DFT results

Task: estimate the DFT (LDA) result for the ordered In0.5Ga0.5Sb (1 0 0) surface (Pmn21) (6.6 Å thick layer).
Answer: E_surf 0.52 J/m^2